Simulation summary

At the ωB97M-V//r2SCAN+rVV10 level, the reaction O-H* + Ru(tmm)(CO)3 → O-Ru(CO)3(tmm·H)* (Ru(tmm)(CO)3 = tricarbonyl(trimethylenemethane)ruthenium) at a full inhibitor layer of acetylacetone (enol) (bound by Hacac + OH* → C5H7O2* + H2O; 3.6 per nm²) on a-Al<sub>2</sub>O<sub>3</sub> with an OH site density of 7.2 sites/nm² (in-plane cell area 1.11 nm²) (remark: not checked against measurements; a surface atom is drawn up, over an unknown barrier; one patch of a glass that a learned potential made; the slab has a lower form) shows a ΔE<sub>r</sub> for forming the adsorbed products from the non-interacting reactants of 1.53 eV.